Calculated properties

HgZnSe2 (Pna21) was studied in r2SCAN+rVV10, where its EFG Vzz (Hg) equals 2.13 ×10²¹ V/m², its Hg-site field-gradient asymmetry parameter equals 0.78, its absolute value of the nuclear quadrupole coupling constant of mercury equals 19.9 MHz and its highest NQR transition frequency for Hg equals 10.9 MHz.
Lead replacing bismuth in bismuth copper oxyselenide (No. 129) (at the defect's most favorable μ limit) was studied in r2SCAN with HSE06 band edges, where its E_f(q = 0, EF = E_VBM) equals 0.52 eV and its E_f(q = -1, EF = E_VBM) equals 0.53 eV.
H12Ir2Sr3 (No. 164) was studied in r2SCAN, where its EFG Vzz (Ir) equals 0.058 ×10²¹ V/m², its Ir-site field-gradient asymmetry parameter equals 0.00, its absolute value of the nuclear quadrupole coupling constant of iridium equals 1.14 MHz and its highest NQR transition frequency for Ir equals 0.569 MHz.
B2GaMg2Rh5 (No. 127) was studied in r2SCAN+SOC (remark: The undoped crystal's own electrons and holes change the coefficient by 10 μV/K or more up to 10²¹ per cm³ at 300 K, up to 10²¹ at 600 K and up to 10²¹ at 900 K, and the second set's often at heavier doping and lower temperature too. Those values hang on the overlap, and on giving electrons and holes the same relaxation time. r2SCAN can close a real gap), where its Sa (undoped, 300 K) equals 5 uV/K and its Sa (undoped, 600 K) equals 9 uV/K.